DFT results

Hf3SiO8 (space group Immm)
functional: LAK
remark: doubtful: it includes the strain energy of another functional's geometry
heat of formation: -3.55 eV/atom

ZnFeTe2 (space group P-3m1)
functional: DFT (PBE)
remark: doubtful: it includes the strain energy of another functional's geometry
heat of formation: 0.01 eV/atom

HfSeTe (space group P3m1), sheet, 1 layer
functional: DFT (LDA)
remark: doubtful: it includes the strain energy of another functional's geometry
heat of formation: -0.99 eV/atom

GaScO3 (space group C2/m)
functional: DFT (LDA)
remark: doubtful: it includes the strain energy of another functional's geometry
heat of formation: -3.07 eV/atom

In2GaSb3 (space group Imm2)
functional: DFT (LDA)
remark: doubtful: it includes the strain energy of another functional's geometry
heat of formation: -0.08 eV/atom

WMoS3Se (space group Cm)
functional: PET-MAD-S 1.6 (machine-learned potential)
remark: doubtful: it includes the strain energy of another functional's geometry
heat of formation: -0.89 eV/atom

WTaO4 (space group P-421m)
functional: DFT (PBE)
heat of formation: -2.21 eV/atom

InGa2AlO6 (space group R3)
functional: DFT (PBEsol)
heat of formation: -2.11 eV/atom

WTiC2 (space group R-3m)
functional: PET-OMat-S (machine-learned potential)
heat of formation: -0.45 eV/atom

LiNS3 (space group R-3c)
functional: DFT (LDA)
heat of formation: -0.19 eV/atom

AlIn5P2As3Sb (space group P1)
functional: PET-MAD-S 1.6 (machine-learned potential)
heat of formation: -0.37 eV/atom

SnPb2Si3Ge6 (space group P31m)
functional: DFT (PBEsol)
heat of formation: 0.22 eV/atom

In2BAs3 (space group P3m1)
functional: PBE+D3(BJ)
remark: doubtful: it includes the strain energy of another functional's geometry
heat of formation: 0.21 eV/atom

Hf5TiC6 (space group C2/m)
functional: DFT (PBEsol)
heat of formation: -0.98 eV/atom

GeHf2SnSi2N8 (space group Pm)
functional: DFT (PBEsol)
remark: doubtful
heat of formation: -0.79 eV/atom

NiCoAl (space group F-43m)
functional: DFT (PBE)
heat of formation: 0.07 eV/atom